{"formula": "α-cristobalite SiO2(101) with 4.9 single silanols per nm²", "case": "reaction O-P(NMe2)2* + H2O → O-P(NMe2)(OH)* + HNMe2 (co-reactant's ligand exchange; following O-H* + P(NMe2)3 → O-P(NMe2)2* + HNMe2; the grafted P is bonded to one O of the surface), 1.63 nm² cell", "xc": "HSE06-D3(BJ)//r²SCAN+rVV10 with a ωB97M-V cluster correction", "remark": "r2SCAN+rVV10 missed its lab check on barriers; a higher saddle may lie on the way; a lower path may exist", "activation barrier (from the adsorbed state) [eV]": 1.82, "transition-state energy (relative to the separated reactants) [eV]": 1.05, "reverse barrier (from the adsorbed products) [eV]": 1.78}